Compound  Space group  Theory  Result
orthorhombic Bi$_{2}$FrF$_{7}$  Cmmm, No. 65  r2SCAN meta-GGA  electron effective mass m$_{e}$* along the c direction 0.22 mₑ; b-axis electron effective mass 9.0 mₑ; a-axis electron effective mass 14 mₑ
monoclinic NpPO$_{4}$  P2$_{1}$/c, No. 14  r2SCAN meta-GGA  DOS effective mass m$_{d}$* of the conduction band 34 mₑ; effective conduction band density of states (300 K) 4.9e+21 per cm³; energy of the next same-spin conduction band above the lowest conduction band 0.00 eV; hole effective mass m$_{h}$* 41 mₑ; hole DOS effective mass 28 mₑ; valence-band effective DOS at room temperature 3.6e+21 per cm³